{"formula": "monoclinic Al2O7Si2 (11-1)", "sg": "C2/c", "case": "top layer 2 O, then AlO", "xc": "r²SCAN", "E_CBM − ESS (lowest unoccupied surface state) [eV]": 0.54, "isotropic part of the surface stress tensor (positive for tension) [N/m]": 4.8}
{"formula": "chalcostibite CuS2Sb (102)", "case": "top layer S, then 2 Cu", "xc": "r²SCAN+rVV10", "E_CBM − ESS (lowest unoccupied surface state) [eV]": 0.27, "isotropic part of the surface stress tensor (positive for tension) [N/m]": -0.3}